formula; space group; system; functional; electron work function [eV]
SnSc3C (1 1 0); Pm-3m; 2 Sc termination above ScSnC; r2SCAN meta-GGA; 3.06
Pd3RhY4 (0 1 1); Pmm2; Y termination above Pd, Pd, Y and Y; r2SCAN meta-GGA; 3.42